Simulation summary

DFT-r2SCAN predicts that an O atom (bonded to 3 In and 1 Zn; 2.78 Å from the defect) at interstitial H (charge +1; as a hydroxyl; nearest metals In at 2.6 Å, Zn at 2.7 Å, In at 2.8 Å, Ga at 3.0 Å and In at 3.1 Å) in amorphous InGaZnO4 with a low mass density of 5.53 g cm⁻³ (remark: such values missed their lab check; a learned potential made the glass) has a ¹⁷O C_Q of 1.91 MHz and a quadrupolar asymmetry parameter ηQ of 0.27.